* BaPd2Al5 [Immm, orthorhombic]: HISS near-Fermi-level density of states (DOS, window half-width ≈ 0.2 eV) 0.268 states/eV per atom
* (110) Ir4PtAl5 surface [P4/mmm, tetragonal], 4.1-Å-thick slab: PBEsol near-Fermi-level density of states (DOS, window half-width ≈ 0.2 eV) 0.601 states/eV per atom
* (110) TiTaWAl surface [P4mm, tetragonal], 9.2-Å-thick slab: LDA near-Fermi-level density of states (DOS, window half-width ≈ 0.2 eV) 0.819 states/eV per atom
* (101) BaScAu surface [P4/nmm, tetragonal], 12.1-Å-thick slab: HSE03+SOC near-Fermi-level density of states (DOS, window half-width ≈ 0.2 eV) 1.066 states/eV per atom